First-principles data

At the BEEF-vdW on rev-vdW-DF2 geometries level, an ordered monolayer of the carboxylic acid C12H25NO2 (R-COOH → RCOO* + H*, R = 11-aminoundecyl, H* on a surface anion) on bare monoclinic WO3(001) (3.69 molecules per nm², 2 per cell) (remark: this kind of calculation missed its lab check; such changes were mostly too negative; protons moved, so the layer isn't quite the equation's product) shows a change in work function on coating (the step in the vacuum level, with no band bending) of -1.81 eV.

According to optB88-vdW on rev-vdW-DF2 geometries, an ordered monolayer of the sulfonic acid C4H10O3S (R-SO3H → RSO3* + H*, R = butyl, H* on a surface anion) on uncoated rutile-phase TiO2(110) (coverage 3.49 molecules nm⁻², 2 per surface cell) (remark: this kind of calculation missed its lab check; sensitive to the slab's thickness; such changes were mostly too negative) has a change in work function on coating (the step in the vacuum level, with no band bending) of -0.60 eV.

At the r²SCAN+rVV10 on rev-vdW-DF2 geometries level, an ordered monolayer of the thiol C12H23F3S (R-SH → RS* + ½ H2, R = 12,12,12-trifluorododecyl) on bare RuAl(110) surface (coverage 3.99 molecules nm⁻², 1 per surface cell) (remark: this kind of calculation missed its lab check; r2SCAN+rVV10's magnetism here may be an artefact; such changes were mostly too negative) shows a change in work function on coating of -0.04 eV.

At the optB88-vdW on rev-vdW-DF2 geometries level, an ordered monolayer of the carboxylic acid C9H18O2 (R-COOH → RCOO* + H*, R = octyl, H* on a surface anion) on bare GaN(10-10) surface (coverage 3.04 molecules nm⁻², 1 per surface cell) (remark: this kind of calculation missed its lab check; such changes were mostly too negative) shows a change in work function on coating (the step in the vacuum level, with no band bending) of -1.26 eV.

At the rev-vdW-DF2 level, an ordered monolayer of the carboxylic acid C11H5F17O2 (R-COOH → RCOO* + ½ H2, R = 1H,1H,2H,2H-perfluorodecyl) on Pt(111) (clean surface) (coverage 3 molecules nm⁻², 1 per surface cell) (remark: this kind of calculation missed its lab check; such changes were mostly too negative) shows a change in work function on coating of -0.06 eV.

At the optB88-vdW on rev-vdW-DF2 geometries level, an ordered monolayer of the carboxylic acid C13H10O2 (R-COOH → RCOO* + ½ H2, R = biphenyl-4-yl) on Au(111) (clean surface) (coverage 3.92 molecules nm⁻², 2 per surface cell) (remark: this kind of calculation missed its lab check; such changes were mostly too negative; noisy by about 0.05 eV; without the herringbone reconstruction) shows a change in work function on coating of -1.09 eV.

According to BEEF-vdW on rev-vdW-DF2 geometries, an ordered monolayer of the silanetriol C12H28O3Si (O-H* + R-Si(OH)3 → O-Si(OH)2R* + H2O, R = dodecyl) on hydroxylated m-HfO2 (001) facet with 7.6 bridging OH groups per nm² (coverage 3.79 molecules nm⁻², 1 per surface cell) (remark: this kind of calculation missed its lab check; such changes were mostly too negative; the silanes aren't cross-linked) has a change in work function on coating (the step in the vacuum level, with no band bending) of -0.46 eV.

According to BEEF-vdW on rev-vdW-DF2 geometries, an ordered monolayer of the thiol C4H10S (R-SH → RS* + H*, R = butyl, H* on a surface anion) on bare monoclinic ZrO2(-111) (4.51 molecules per nm², 2 per cell) (remark: this kind of calculation missed its lab check; such changes were mostly too negative; protons moved, so the layer isn't quite the equation's product) has a change in work function on coating (the step in the vacuum level, with no band bending) of -1.32 eV.

According to optB88-vdW on rev-vdW-DF2 geometries, an ordered monolayer of the sulfonic acid C4H10O3S (R-SO3H → RSO3* + ½ H2, R = butyl) on bare TiN(100) surface (coverage 4.48 molecules nm⁻², 2 per surface cell) (remark: this kind of calculation missed its lab check; such changes were mostly too negative; noisy by about 0.05 eV) has a change in work function on coating of 1.08 eV.

At the rev-vdW-DF2 level, an ordered monolayer of the alkyne C20H38 (C-H* + R-C≡CH → C-CH=CHR*, R = octadecyl) on diamond(111) with complete H termination of the top C atoms, one H each (coverage 4.56 molecules nm⁻², 1 per surface cell) (remark: this kind of calculation missed its lab check; such changes were mostly too negative) shows a change in work function on coating (the step in the vacuum level, with no band bending) of -0.51 eV.

According to optB88-vdW on rev-vdW-DF2 geometries, an ordered monolayer of the thiol C4H10S (R-SH → RS* + ½ H2, R = butyl) on bare ZrN(100) surface (coverage 4.77 molecules nm⁻², 1 per surface cell) (remark: this kind of calculation missed its lab check; such changes were mostly too negative; noisy by about 0.05 eV) has a change in work function on coating of 0.94 eV.

According to rev-vdW-DF2, an ordered monolayer of the thiol C10H5F17S (R-SH → RS* + ½ H2, R = 1H,1H,2H,2H-perfluorodecyl) on Cu(110) (clean surface) (coverage 3.19 molecules nm⁻², 2 per surface cell) (remark: this kind of calculation missed its lab check; without the metal adatoms that real thiolates bind; such changes were mostly too negative; a thicker slab binds a little more weakly) has a change in work function on coating of 0.68 eV.

At the BEEF-vdW on rev-vdW-DF2 geometries level, an ordered monolayer of the phosphonic acid C10H6F17O3P (R-PO(OH)2 → RPO3* + H2, R = 1H,1H,2H,2H-perfluorodecyl) on bare Rh(111) (2.3 molecules per nm², 1 per cell) (remark: this kind of calculation missed its lab check; such changes were mostly too negative) shows a change in work function on coating of 0.63 eV.

According to optB88-vdW on rev-vdW-DF2 geometries, an ordered monolayer of the aminosilane C10H17NSi (O-H* + R-SiMe2(NMe2) → O-SiMe2R* + HNMe2, R = phenyl) on 4H-SiC(0001) slab whose top Si atoms each carry one OH (coverage 3.05 molecules nm⁻², 2 per surface cell) (remark: this kind of calculation missed its lab check; on the hexagonally stacked one of this polytype's two terraces; such changes were mostly too negative; the uncoated slab has two close forms, which differ in work function) has a change in work function on coating (the step in the vacuum level, with no band bending) of -0.35 eV.

At the optB88-vdW on rev-vdW-DF2 geometries level, an ordered monolayer of the amine C6H7N (R-NH2 → RNH2*, R = phenyl) on Al(111) (clean surface) (coverage 4.84 molecules nm⁻², 2 per surface cell) (remark: this kind of calculation missed its lab check; such changes were mostly too negative; noisy by about 0.05 eV; a thicker slab binds a little more weakly; not every molecule is bonded to the surface) shows a change in work function on coating of -1.52 eV.

According to rev-vdW-DF2, an ordered monolayer of the carboxylic acid C3H6O2 (R-COOH → RCOO* + H*, R = ethyl, H* on a surface anion) on bare AlN(10-10) surface (coverage 2.59 molecules nm⁻², 2 per surface cell) (remark: this kind of calculation missed its lab check; such changes were mostly too negative) has a change in work function on coating (the step in the vacuum level, with no band bending) of -1.63 eV.

According to r²SCAN+rVV10 on rev-vdW-DF2 geometries, an ordered monolayer of the phosphonic acid C8H19O3P (R-PO(OH)2 → RPO3H* + H*, R = octyl, H* on a surface anion) on uncoated rutile-phase SnO2(110) (coverage 3.11 molecules nm⁻², 2 per surface cell) (remark: this kind of calculation missed its lab check; sensitive to the slab's thickness; such changes were mostly too negative; a proton has passed between the heads, so the equation gives their average form) has a change in work function on coating (the step in the vacuum level, with no band bending) of -1.42 eV.

At the BEEF-vdW on rev-vdW-DF2 geometries level, an ordered monolayer of the phosphonic acid C4H11O3P (R-PO(OH)2 → RPO3H* + ½ H2, R = butyl) on bare CoSi2(111), ending in a Si-Co-Si trilayer (4.1 molecules per nm², 2 per cell) (remark: this kind of calculation missed its lab check; such changes were mostly too negative; a packing that reacted further is lower, so the layer may not last) shows a change in work function on coating of -1.85 eV.

At the rev-vdW-DF2 level, an ordered monolayer of the alcohol C4H10O (R-OH → RO* + H*, R = butyl, H* on a surface anion) on bare β-Ga2O3(010) (2.91 molecules per nm², 2 per cell) (remark: this kind of calculation missed its lab check; such changes were mostly too negative) shows a change in work function on coating (the step in the vacuum level, with no band bending) of -1.43 eV.

According to BEEF-vdW on rev-vdW-DF2 geometries, an ordered monolayer of the carboxylic acid C9H18O2 (R-COOH → RCOO* + ½ H2, R = octyl) on Ir(111) (clean surface) (coverage 5.24 molecules nm⁻², 1 per surface cell) (remark: this kind of calculation missed its lab check; such changes were mostly too negative) has a change in work function on coating of -2.10 eV.

According to rev-vdW-DF2, an ordered monolayer of the silanetriol C11H27NO3Si (O-H* + R-Si(OH)3 → O-Si(OH)2R* + H2O, R = 11-aminoundecyl) on hydroxylated α-Al2O3(0001) (15.3 bridging OH/nm²) (coverage 5.11 molecules nm⁻², 1 per surface cell) (remark: this kind of calculation missed its lab check; such changes were mostly too negative; the silanes aren't cross-linked) has a change in work function on coating (the step in the vacuum level, with no band bending) of 0.74 eV.

According to BEEF-vdW on rev-vdW-DF2 geometries, an ordered monolayer of the carboxylic acid C12H25NO2 (R-COOH → RCOO* + H*, R = 11-aminoundecyl, H* on a surface anion) on bare wurtzite ZnO(10-10) (2.98 molecules per nm², 1 per cell) (remark: this kind of calculation missed its lab check; such changes were mostly too negative) has a change in work function on coating (the step in the vacuum level, with no band bending) of -0.39 eV.

At the optB88-vdW on rev-vdW-DF2 geometries level, an ordered monolayer of the sulfonic acid C12H26O3S (R-SO3H → RSO3* + H*, R = dodecyl, H* on a surface anion) on clean hexagonal La2O3(0001) (coverage 4.99 molecules nm⁻², 2 per surface cell) (remark: this kind of calculation missed its lab check; such changes were mostly too negative; includes a rearrangement of the surface) shows a change in work function on coating (the step in the vacuum level, with no band bending) of -1.28 eV.

According to rev-vdW-DF2, an ordered monolayer of the phosphonic acid C2H7O3P (R-PO(OH)2 → RPO3H* + ½ H2, R = ethyl) on Ni(111) (clean surface) (coverage 3.85 molecules nm⁻², 1 per surface cell) (remark: this kind of calculation missed its lab check; such changes were mostly too negative) has a change in work function on coating of -1.15 eV.